Cl-covered Si(110), reaction H(g) + Cl* → HCl(g) (abstraction by a radical) at a surface Si atom, 1.25 nm² cell by r²SCAN+rVV10 (remark: includes the strain of a crowded layer) -> transition-state interatomic distance of the H–Cl bond made in the reaction 1.79 Å, TS bond length of the Si–Cl bond that is cleaved 2.16 Å, lower bound on the imaginary frequency of the transition state 629 cm^-1